Calculations on HfZr2 (space group Cmcm) with r2SCAN meta-GGA yield a volume per atom of 23 Å3/atom.

Calculations on an InPd<sub>4</sub>Sc<sub>2</sub>Y(10-10) slab (space group R-3m, No. 166) (film thickness 5.4 Å) with r2SCAN meta-GGA yield a surface energy per unit area of 1.3 J/m^2.